B1 aluminum nitride, Cr-for-Al substitution (Cr_Al), sublattice concentration 1/27; DFT (r2SCAN) (remark: doubtful); substitution energy E_sub 1.39 eV
BiAuSr₂O₆ in C2/m, monoclinic, Y-for-Sr substitution (Y_Sr), sublattice concentration 1/10; r²SCAN+rVV10; substitution energy E_sub -1.47 eV